Calculated properties

Task: estimate the r2SCAN result for Ba8Al16O31 (barium aluminum oxide) (P1).
Answer: bulk modulus 91 GPa

Task: estimate the HSE06 result for BaZn2Sb2 (barium zinc antimonide) (P-3m1) (remark: without spin-orbit coupling).
Answer: calculated band gap 0.2 eV

Task: estimate the r2SCAN result for MnP-type nickel monosilicide.
Answer: formation energy -0.5 eV per atom
In the lab, it shows a formation enthalpy of -89.6 kJ/mol (298 K).

Task: estimate the r2SCAN+U result for Magnéli phase Ti5O9.
Answer: magnetic moment 0.0 Bohr magnetons per atom

Task: estimate the r2SCAN+rVV10 result for B1 hafnium(IV) carbide.
Answer: average volume per atom 12 Å³ per atom

Q: What does r2SCAN give for MgZn2BeO4 (magnesium zinc beryllium oxide) (I-42m)?
A: The average volume per atom is 10 Å³ per atom.

Task: estimate the r2SCAN+rVV10 result for La3Bi2Te3 (lanthanum bismuth telluride) (P6_3/mcm).
Answer: bulk modulus 48 GPa

Task: estimate the r2SCAN+rVV10 result for Cs2CdGeTe4 (C2).
Answer: formation energy -0.7 eV per atom

Q: What does r2SCAN give for the (110) surface of Li2AuAlAs2 (Pna21)?
A: The γ_surf is 0.6 J m-2.

Task: estimate the r2SCAN result for Al7B18 (aluminum boride) (P6/mmm).
Answer: average volume per atom 9 Å³ per atom

Task: estimate the r2SCAN result for the Mg-Tl-Pb compound Mg4TlPb3 (Im-3m).
Answer: magnetic moment 0.0 Bohr magnetons per atom

Task: estimate the r2SCAN+rVV10 result for CuHgZn (Imma).
Answer: a-axis plasma frequency 7.24 eV, unscreened plasma frequency along b 6.88 eV, plasma frequency ωp along c 7.31 eV and ħω_p (largest principal component) 7.31 eV

Task: estimate the PBEsol result for the (001) facet of CsSbTe (P2_1/m).
Answer: γ_surf 0.1 J m-2

Q: What does r2SCAN give for Ir4VNb2TaGe4 (I-42m)?
A: The average volume per atom is 17 Å³ per atom.

Q: What does r2SCAN give for Nb2B2C (R-3m)?
A: The bulk modulus is 303 GPa.

Q: What does r2SCAN+rVV10 give for the (0001) facet of SiAsH (R3m)?
A: The γ_surf is 0.1 J m-2.

Task: estimate the r2SCAN result for the (131) facet of titanium orthosilicate (Cmmm).
Answer: γ_surf 1.0 J m-2

Task: estimate the r2SCAN+rVV10 result for Hg3TeO6 (Ia-3d).
Answer: shear modulus G 23 GPa and elastic modulus (E) 64 GPa

Q: What does Boltzmann equation in PET-OMat, on a structure that the potential relaxed and DFT didn't give for AlMoO3 (P63/mmc) (temperature: 300)?
A: The coherence fraction κC/κL at room temperature (MLIP, BTE) is 0.55 %, the four-phonon scattering fraction for heat-carrying phonons at room temperature (BTE, MLIP) is 2.4 %, the κ-weighted median phonon MFP (MLIP, BTE, 300 K) is 75.0 nm, the lattice contribution to the a-axis thermal conductivity at room temperature (MLFF + BTE) is 66.44 W/(m·K), the κph,b (300 K, MLIP + BTE) is 66.44 W/(m·K) and the c-axis lattice thermal conductivity at room temperature from the Boltzmann transport equation with a machine-learned potential is 27.88 W/(m·K).

Q: What does r2SCAN, from the Fermi surface give for Sn2SbSe (R-3m)?
A: The direction-averaged plasma frequency is 6.15 eV.

Task: estimate the r2SCAN result for Sc3CuAl7Ge (scandium copper aluminum germanide) (Pmmm).
Answer: average volume per atom 17 Å³ per atom

Q: What does r2SCAN give for Mg2Hf3TiCo2Ni4Sb6 (P3m1)?
A: The shear modulus G is 76 GPa and the elastic modulus (E) is 189 GPa.

Task: estimate the HSE06 result for Y2(CN2)3 (C2/m).
Answer: calculated band gap 3.6 eV

Q: What does r2SCAN+rVV10 give for Na4Sn2Sb2IBr (R3m) (temperature: 300)?
A: The c-axis lattice thermal conductivity at room temperature from the Boltzmann transport equation with r2SCAN is 0.58 W/(m·K).